Computed values

1. MgMnF4 (space group P21/c): r2SCAN+U site magnetic moment (max.) 4.24 Bohr magnetons, net magnetization 0.00 T, magnetic energy difference ΔE = E_other − EFM (lowest-energy other order) -9 meV per magnetic atom